{"compound": "alpha-Sr2VO4", "space_group": "I4/mmm", "system": "Gd substituting for V, 1 in 5", "method": "PBEsol+DMFT", "largest lasting moment of a d shell in the paramagnet [μB]": 0.589, "largest instantaneous moment of a d shell [μB]": 1.516}
{"compound": "Al1 Ru1 Zr1", "space_group": "Cmcm", "method": "PBEsol+DMFT", "largest lasting moment of a d shell in the paramagnet [μB]": 0.045, "largest instantaneous moment of a d shell [μB]": 1.466}
{"compound": "In1 Pt4", "system": "thin (100)-oriented layer, approx. thickness: 9 Å, orientation: {310} (parent cubic basis), substitution: Pd for outermost Pt", "method": "PBEsol+DMFT", "largest lasting moment of a d shell in the paramagnet [μB]": 0.042, "largest instantaneous moment of a d shell [μB]": 0.698, "mass enhancement of the quasiparticles": 1.010}
{"compound": "delafossite AgAlO2", "space_group": "R-3m", "system": "Ni substituting for Al, 25% Ni", "method": "PBEsol+DMFT", "largest lasting moment of a d shell in the paramagnet [μB]": 1.371, "largest instantaneous moment of a d shell [μB]": 1.639}
{"compound": "Ga12 Pd1 Y4", "space_group": "Im-3m", "system": "Sc atom occupying an Y lattice site, with 12.5% scandium", "method": "PBEsol+DMFT", "largest lasting moment of a d shell in the paramagnet [μB]": 0.006, "largest instantaneous moment of a d shell [μB]": 0.768}
{"compound": "Co3 Mn1", "space_group": "P-6m2", "system": "neutral Mn vacancy, 36 atoms/cell", "method": "PBEsol+DMFT", "largest lasting moment of a d shell in the paramagnet [μB]": 0.635, "largest instantaneous moment of a d shell [μB]": 2.211}
{"compound": "Nb2 Si6 W1", "space_group": "C222", "method": "PBEsol+DMFT", "largest lasting moment of a d shell in the paramagnet [μB]": 0.035, "largest instantaneous moment of a d shell [μB]": 1.708}
{"compound": "Bi1 O6 Ru2", "space_group": "P-31m", "system": "(11-20) surface, film thickness 5.2 Å", "method": "PBEsol+DMFT", "largest lasting moment of a d shell in the paramagnet [μB]": 0.926, "largest instantaneous moment of a d shell [μB]": 1.787, "mass enhancement of the quasiparticles": 2.087}
{"compound": "Ge2As2Te5", "space_group": "P-3m1", "system": "Mo substituting for Ge, 1 in 8", "method": "PBEsol+DMFT", "largest lasting moment of a d shell in the paramagnet [μB]": 2.689, "largest instantaneous moment of a d shell [μB]": 2.985}
{"compound": "Cu1 Ir1 O4", "space_group": "I41md", "system": "neutral Ir vacancy, 24 atoms/cell", "method": "PBEsol+DMFT", "largest lasting moment of a d shell in the paramagnet [μB]": 0.072, "largest instantaneous moment of a d shell [μB]": 0.859}
{"compound": "Sc2Rh4ZnSn", "space_group": "R-3m", "system": "Al substituting for Zn, 1 in 4", "method": "PBEsol+DMFT", "largest lasting moment of a d shell in the paramagnet [μB]": 0.048, "largest instantaneous moment of a d shell [μB]": 1.158}
{"compound": "Ag1 Ni1 S2", "space_group": "P63/mmc", "method": "PBEsol+DMFT", "largest lasting moment of a d shell in the paramagnet [μB]": 0.288, "largest instantaneous moment of a d shell [μB]": 1.151, "mass enhancement of the quasiparticles": 1.381}
{"compound": "Mn2Ga2AlIn", "space_group": "Amm2", "method": "PBEsol+DMFT", "largest lasting moment of a d shell in the paramagnet [μB]": 1.482, "largest instantaneous moment of a d shell [μB]": 2.387, "mass enhancement of the quasiparticles": 3.291}
{"compound": "Pd1 Sc2 Zn5", "space_group": "P21/m", "system": "Hf atom occupying a Sc lattice site (10-fold site), 1/8 substitution", "method": "PBEsol+DMFT", "largest lasting moment of a d shell in the paramagnet [μB]": 0.000, "largest instantaneous moment of a d shell [μB]": 0.709}
{"compound": "Co1 Fe7", "space_group": "Fmmm", "method": "PBEsol+DMFT", "largest lasting moment of a d shell in the paramagnet [μB]": 0.757, "largest instantaneous moment of a d shell [μB]": 1.969}
{"compound": "C1 Co1 Y1", "space_group": "P42/mmc", "system": "O atom occupying a C lattice site, 1/8 substitution", "method": "PBEsol+DMFT", "largest lasting moment of a d shell in the paramagnet [μB]": 0.928, "largest instantaneous moment of a d shell [μB]": 1.605}
{"compound": "HfTi3C2", "space_group": "P-3m1", "method": "PBEsol+DMFT", "largest lasting moment of a d shell in the paramagnet [μB]": 0.111, "largest instantaneous moment of a d shell [μB]": 1.552}
{"compound": "spinel nickel orthogermanate", "system": "Sn atom occupying a Ni lattice site, with 6.25% tin", "method": "PBEsol+DMFT", "largest lasting moment of a d shell in the paramagnet [μB]": 1.886, "largest instantaneous moment of a d shell [μB]": 1.918}
{"compound": "Ti8Si2CN3", "space_group": "Cm", "method": "PBEsol+DMFT", "largest lasting moment of a d shell in the paramagnet [μB]": 0.128, "largest instantaneous moment of a d shell [μB]": 1.561, "mass enhancement of the quasiparticles": 1.170}
{"compound": "Al1 Fe1 Si1", "space_group": "I4mm", "method": "PBEsol+DMFT", "largest lasting moment of a d shell in the paramagnet [μB]": 0.606, "largest instantaneous moment of a d shell [μB]": 1.688}
{"compound": "C2 Fe1 Sc1", "space_group": "P4/nmm", "system": "Mo atom occupying a Fe lattice site, 1/8 substitution", "method": "PBEsol+DMFT", "largest lasting moment of a d shell in the paramagnet [μB]": 0.551, "largest instantaneous moment of a d shell [μB]": 1.801}
{"compound": "Ir4Cu3O12", "space_group": "Im-3", "system": "Rh substituting for Ir, 1 in 8", "method": "PBEsol+DMFT", "largest lasting moment of a d shell in the paramagnet [μB]": 0.106, "largest instantaneous moment of a d shell [μB]": 1.163}
{"compound": "Mg3CuO4", "space_group": "Pm-3m", "method": "PBEsol+DMFT", "largest lasting moment of a d shell in the paramagnet [μB]": 0.912, "largest instantaneous moment of a d shell [μB]": 0.957}
{"compound": "Al1 Pd1 Rh1 Zn1", "space_group": "P4mm", "method": "PBEsol+DMFT", "largest lasting moment of a d shell in the paramagnet [μB]": 0.000, "largest instantaneous moment of a d shell [μB]": 1.070, "mass enhancement of the quasiparticles": 1.045}
{"compound": "monoclinic aluminium niobate", "method": "PBEsol+DMFT", "largest lasting moment of a d shell in the paramagnet [μB]": 0.000, "largest instantaneous moment of a d shell [μB]": 1.371}
{"compound": "Ge1 La1 Ni2 Sb1", "space_group": "P4/nmm", "method": "PBEsol+DMFT", "largest lasting moment of a d shell in the paramagnet [μB]": 0.067, "largest instantaneous moment of a d shell [μB]": 0.988, "mass enhancement of the quasiparticles": 1.223}
{"compound": "monoclinic zinc molybdenum oxide", "system": "Cu atom occupying a Zn lattice site, 1/4 substitution", "method": "PBEsol+DMFT", "largest lasting moment of a d shell in the paramagnet [μB]": 0.919, "largest instantaneous moment of a d shell [μB]": 0.984}
{"compound": "Al1 Mn2 O6", "space_group": "P-31m", "method": "PBEsol+DMFT", "largest lasting moment of a d shell in the paramagnet [μB]": 2.498, "largest instantaneous moment of a d shell [μB]": 2.842}
{"compound": "D019 MoRh3", "method": "PBEsol+DMFT", "largest lasting moment of a d shell in the paramagnet [μB]": 0.078, "largest instantaneous moment of a d shell [μB]": 1.791, "mass enhancement of the quasiparticles": 1.164}
{"compound": "Ni3Cu4", "space_group": "I4/mmm", "system": "neutral Cu vacancy (site 2 of 2), 35-atom cell", "method": "PBEsol+DMFT", "largest lasting moment of a d shell in the paramagnet [μB]": 0.274, "largest instantaneous moment of a d shell [μB]": 1.013}
{"compound": "Co6 Ta1 W1", "space_group": "Pmm2", "method": "PBEsol+DMFT", "largest lasting moment of a d shell in the paramagnet [μB]": 0.360, "largest instantaneous moment of a d shell [μB]": 1.466, "mass enhancement of the quasiparticles": 1.543}
{"compound": "MoSn2O6", "space_group": "P42/mnm", "method": "PBEsol+DMFT", "largest lasting moment of a d shell in the paramagnet [μB]": 1.807, "largest instantaneous moment of a d shell [μB]": 2.151}